Calculated properties

According to r2SCAN + a Boltzmann size-effect model, rock-salt TaC (space group Fm-3m) ((110) top surface, current along [1-10], single crystal with fully diffuse surfaces) (remark: not checked against measurements; its bulk resistivity comes from a calculation that missed its lab check; the phonons aren't converged) has a thin-film resistivity at 295 K and 5 nm thickness of 30.2 μΩ-cm, a thin-film resistivity at 295 K and 10 nm thickness of 25.2 μΩ-cm and a thin-film resistivity at 295 K and 20 nm thickness of 22.9 μΩ-cm.